Calculated properties

DFT (PBEsol) gives δ-WN(11-20) surface (5.7 Å thick film) a mean nearest-neighbour distance of 2.090 angstrom, a film thickness measured between the outermost atomic centers of 4.098 angstrom and a smallest interatomic separation of 2.069 angstrom.
DFT (PBE) predicts that orthorhombic Ta2O5(010) surface (space group #65) (13.0 Å thick film) has an electron affinity of 4.83 eV. In experiments on Ta2O5 (phase not stated), the electron affinity is 3.3 eV.